DFT results

crystal  space group  system  functional  result
MgSbSe2I  No. 12  -0.8% [100] uniaxial strain  HSE06  calculated E_gap 1.90 eV
Sc6IrRuPt4  C2/m  -  PBEsol  formation enthalpy -1.07 eV atom⁻¹
Ir2Au5  No. 12  -  PBEsol  Debye temperature derived from elastic moduli 193.8 K
HgZn3S2Te2  R3m  -  SCAN0  calculated E_gap 0.91 eV